First-principles data

compound; case; functional; P-Ge distance at the transition state (a bond that the reaction forms) [Å]; H-Ge distance at the transition state (a bond that the reaction forms) [Å]; P-H distance at the transition state (a bond that the reaction breaks) [Å]; lower bound on the transition state's imaginary frequency [cm-1]
otherwise H-terminated Si(001)-(2×1) with rebonded SB steps; reaction PH3(g) → PH2* + H* (dissociative adsorption) at two neighbouring rebonded atoms at a step's foot (bare Ge and bare Ge), 4.73 nm² cell; r2SCAN+rVV10; 2.33; 1.95; 1.65; 738